DFT results

Within PBEsol, tetragonal CdS5Sn4 (I4/mmm, #139) (under biaxial strain of +1.5% in the (001) plane) is found to have an E_strain of 4.229 meV per atom and an average in-plane stress (tensile positive) of 1.980 GPa.

trigonal ordered In0.25Ga0.75S (P3m1, #156) (+3% strain applied along the [1-100] axis) was studied in PBE+D3(BJ), where its E_strain equals 5.288 meV per atom and its σ_uniaxial (tensile > 0) equals 2.559 GPa.